Formula, Case, Theory, Remark, Result
bare Cu(111), "ordered monolayer of the thiol C6HF5S (R-SH → RS* + ½ H2, R = pentafluorophenyl), 2.6 molecules per nm², 1 per cell", optB88-vdW on rev-vdW-DF2 geometries, not checked against measurements; without the metal adatoms that real thiolates bind, "average reaction energy per adsorbate (uncoated surface and gas as reference, negative = favourable) -1.46 eV"
bare monoclinic HfO2(-111), "ordered monolayer of the phosphonic acid C11H23O3P (R-PO(OH)2 → RPO3H* + H*, R = undec-10-enyl, H* on a surface anion), 2.29 molecules per nm², 1 per cell", rev-vdW-DF2, "not checked against measurements; protons moved, so the layer isn't quite the equation's product", "average reaction energy per adsorbate (uncoated surface and gas as reference, negative = favourable) -4.31 eV; areal reaction energy ΔE/A (uncoated surface and gas as reference, ΔE < 0 favorable) -9.9 eV/nm²"
OH-terminated α-Al2O3(0001) with a bridging OH density of 15.3 nm⁻², "ordered monolayer of the aminosilane C15H35NSi (O-H* + R-SiMe2(NMe2) → O-SiMe2R* + HNMe2, R = undecyl), molecules packed at 2.04 per nm², 2 to a cell", BEEF-vdW on rev-vdW-DF2 geometries, not checked against measurements, "average reaction energy per adsorbate (uncoated surface and gas as reference, negative = favourable) -0.65 eV"
clean ruthenium (0001) surface, "ordered monolayer of the thiol C4H10S (R-SH → RS* + ½ H2, R = butyl), molecules packed at 5.29 per nm², 1 to a cell", r²SCAN+rVV10 on rev-vdW-DF2 geometries, not checked against measurements, "average reaction energy per adsorbate (uncoated surface and gas as reference, negative = favourable) -2.57 eV; surface work function prior to functionalisation 5.16 eV"
anatase-type TiO2 with a clean exposed (101) plane, "ordered monolayer of the thiol C11H24S (R-SH → RS* + H*, R = undecyl, H* on a surface anion), molecules packed at 2.58 per nm², 1 to a cell", BEEF-vdW on rev-vdW-DF2 geometries, "not checked against measurements; protons moved, so the layer isn't quite the equation's product", "average reaction energy per adsorbate (uncoated surface and gas as reference, negative = favourable) -1.34 eV"
clean tungsten (110) surface, "ordered monolayer of the carboxylic acid C12H24O2 (R-COOH → RCOO* + ½ H2, R = undecyl), molecules packed at 3.54 per nm², 1 to a cell", BEEF-vdW on rev-vdW-DF2 geometries, "not checked against measurements; a carboxylate has bent over, and binds through its carbon too", "average reaction energy per adsorbate (uncoated surface and gas as reference, negative = favourable) -2.38 eV"
clean molybdenum (110) surface, "ordered monolayer of the thiol C11H24OS (R-SH → RS* + ½ H2, R = 11-hydroxyundecyl), molecules packed at 4.09 per nm², 2 to a cell", rev-vdW-DF2, not checked against measurements, "average reaction energy per adsorbate (uncoated surface and gas as reference, negative = favourable) -3.38 eV; areal reaction energy ΔE/A (uncoated surface and gas as reference, ΔE < 0 favorable) -13.8 eV/nm²; surface work function prior to functionalisation 4.83 eV"